Computed values

Compound, Symmetry, System, Functional, Result
triclinic Be2Zn3CdSe4Te2, P1, -, DFT-r2SCAN, "lowest q = 0 optical phonon frequency ν_opt (minus sign if imaginary) 50.20 cm^-1; average high-frequency dielectric constant 6.675; n_avg (long-wavelength limit, mean over directions) 2.583"
monoclinic iridium pernitride, P21/c, [010] axis strained uniaxially by +1.2%, DFT-HSE06, calculated band-gap energy 1.20 eV